First-principles data

| crystal | symmetry | theory | calculated smallest direct gap [eV] | experiment |
|---|---|---|---|---|
| H3 La1 | Fm-3m, No. 225 | DFT (r2SCAN) | 0.285 | optical gap 1.87 eV |